| formula | system | method | remark | result |
|---|---|---|---|---|
| free-standing (110) slab of tetragonal (P42/nmc) ZrO₂ with 8 cation layers | indexed on a 3.6 × 3.6 × 5.2 Å cell, with 2 H2O taken up on each face per 26 Å² cell | r2SCAN+rVV10 | not checked against measurements | average bond distance in metal layer 1 counting inward from the surface (mean of top and bottom) 2.200 angstrom; average bond distance in metal layer 2 counting inward from the surface (mean of top and bottom) 2.136 angstrom; average bond distance in metal layer 3 counting inward from the surface (mean of top and bottom) 2.162 angstrom; average bond distance in metal layer 4 counting inward from the surface (mean of top and bottom) 2.156 angstrom |
| vacuum-separated HfO₂ (011) slab containing 8 cation planes and constructed from the non-centrosymmetric orthorhombic structure (space group Pca2_1) | polar axis c, with 1 H2O taken up on each face and 1 × (H⁺ taken off on the positive face and H⁺ added on the negative face) per 37 Å² cell | r2SCAN+rVV10 | not checked against measurements | bond length averaged over cation layer 1 counting inward from the face toward which the polarization points 2.074 angstrom; bond length averaged over cation layer 2 counting inward from the face toward which the polarization points 2.126 angstrom; bond length averaged over cation layer 3 counting inward from the face toward which the polarization points 2.134 angstrom; bond length averaged over cation layer 4 counting inward from the face toward which the polarization points 2.132 angstrom; bond length averaged over cation layer 5 counting inward from the face toward which the polarization points 2.131 angstrom; bond length averaged over cation layer 6 counting inward from the face toward which the polarization points 2.129 angstrom |
| a free-standing (100) film of 8 cation layers cut from polar orthorhombic (Pca21) Hf0.5Zr0.5O2 | polar axis c, Hf and Zr in alternate planes, in-plane lattice relaxed, with areas as cut, bare, faces named by its polarization as cut | r2SCAN+rVV10 | not checked against measurements; the film left that phase as it relaxed, and what it became depends on the search | bond length averaged over cation layer 1 counting inward from the face toward which the polarization points 2.068 angstrom; bond length averaged over cation layer 2 counting inward from the face toward which the polarization points 2.119 angstrom; bond length averaged over cation layer 3 counting inward from the face toward which the polarization points 2.134 angstrom; bond length averaged over cation layer 4 counting inward from the face toward which the polarization points 2.133 angstrom; bond length averaged over cation layer 5 counting inward from the face toward which the polarization points 2.133 angstrom; bond length averaged over cation layer 6 counting inward from the face toward which the polarization points 2.134 angstrom |